Calculated properties

[GFN1-xTB (tight binding)] NiSi2 (Fm-3m), -1.5% uniaxial strain along [001]: lowest zone-center optical phonon frequency (negative if imaginary) = 172.4 cm-1
[r2SCAN meta-GGA] In6Se7 (P21/m), +2.4% equibiaxial strain in (001): maximum distance from In to its first-shell neighbors = 3.278 Å, strain along the (001) plane normal = -2.369 %
[DFT-LDA] ordered Ta0.5Nb0.5SeSI2, 2D sheet, +3% in-plane uniaxial strain perpendicular to the shortest lattice vector, other dimensions fixed: valence band maximum below the vacuum level = 5.30 eV
[MACE-MPA-0 (machine-learned potential)] SnZnTe2 (Cm) (remark: without LO-TO splitting): ω_max(Γ) = 138 cm-1